First-principles data

At the r2SCAN level, WCdSr$_{2}$O$_{6}$ in P2$_{1}$/c shows an elastic constant (C44) of 67.4 GPa, an elastic constant (C55) of 59.5 GPa, an elastic constant (C66) of 52.3 GPa, an elastic constant (C15) of 1.8 GPa, an elastic constant (C25) of -7.2 GPa and an elastic constant (C35) of 9.8 GPa.